Simulation summary

gaseous Si(O)MeCl⁺ (doublet, cation of: chloro(methyl)oxosilicon) was studied in ωB97X-D3(BJ), where its ZPE equals 1.127 eV, its minimum harmonic frequency ω$_{min}$ equals 73 1/cm and its max. harmonic vib. freq. equals 3167 1/cm. The reaction [C2H5O]* + MoCl5 → Cl* + [C2H5O]MoCl4 at a full inhibitor layer of ethanol (bound by EtOH → C2H5O* + ½ H2; 6.7 per nm²) on bare W(110) (1.48 nm² cell, gas at 10 Pa) was studied in transition-state theory on optB88-vdW//r²SCAN+rVV10 (remark: not checked against measurements; a lower path may exist; each molecule is taken to wait as the bound ion; from a constrained structure, not a true saddle; other bonds change too; the adsorbed precursor is ionized, so this holds only at about one per cell; the separated products may be too high; with estimated vibrations), where its log10 of the net rate per site in s⁻¹ at 250 °C, for this reaction in the absence of competing ones equals -5.9, its log10 of the net rate per site in s⁻¹ at 400 °C, for this reaction in the absence of competing ones equals -2.1 and its log10 of the net rate per site in s⁻¹ at 550 °C, for this reaction in the absence of competing ones equals -1.3.